DFT results

| Compound | System | Theory | Remark | ∫(ρ↑ − ρ↓) dV over the atom's Voronoi cell [electrons] | Local s-channel spin population (PAW-sphere projection) [electrons] | Local p-channel spin population (PAW-sphere projection) [electrons] | d-orbital spin population in the atom's PAW sphere [electrons] |
|---|---|---|---|---|---|---|---|
| c-Si | Au_{Si}–N_{Si} center, charge 0, spin 1, about C3v symmetry, nucleus: Si with 3 Si at 2.34 Å and 1 Au at 2.41 Å, 2.41 Å from the atom with the most spin, mean of 3 alike | HSE06 | the ground state is unsure | 0.264 | 0.013 | 0.096 | 0.004 |